DFT results

crystal & symmetry & functional & remark & CBM effective mass [mₑ] \\
\hline
CsKPb₂As₂ (cesium potassium lead arsenide) & P3m1 & LDA & - & 0.26 \\
Ca₄SeSr₂Te₅ & C2/m & r2SCAN & doubtful & 0.37 \\